Calculated properties

LiPbNpO5 [C2/c, No. 15]
functional: r²SCAN
r2SCAN gap without the coupling: 1.32 eV